First-principles data

| formula | symmetry | method | remark | excess enthalpy over a mechanical mixture of F-43m CuI and F-43m CuCl [meV/atom] |
|---|---|---|---|---|
| ordered CuI0.75Cl0.25 | P-43m | WC | doubtful: it includes the strain energy of another functional's geometry | 21.94 |